Q: What does rev-vdW-DF2 give for the reaction WOF<sub>4</sub>* + H* → WOF<sub>3</sub>* + HF* on Si-terminated tetragonal WSi<sub>2</sub>(112) precovered with 7.2 H per nm² (in-plane cell area 1.24 nm²)?
A: The d(W–F) at the transition state for the bond being cleaved is 2.17 Å, the length of the forming F-H bond in the transition state is 1.15 Å, the ν‡ (magnitude of the imaginary frequency, fixed slab) is 715 cm-1, the q<sub>ads</sub>(TS), net Bader charge is -0.13 e and the ΔZPE‡ (forward) is -0.12 eV.